{"compound": "YScAlN3", "space_group": "P1", "system": "neutral Sc-on-Y antisite (site 2 of 2), relative to the pure elements, supercell of 24 atoms", "method": "WC", "remark": "doubtful: it includes the strain energy of another functional's geometry", "formation energy [eV]": -0.62}